First-principles data

RPBE on rescaled r2SCAN geometries predicts that a free-standing 1.14 nm thick (001) film of TaP (I41md) (8 atomic layers, unlike faces with the top one Ta-terminated, with 9 N atoms/nm² adsorbed in an ordered layer on the top face) has a density of states at the Fermi level (per atom of the conductor) of 0.391 states/(eV atom).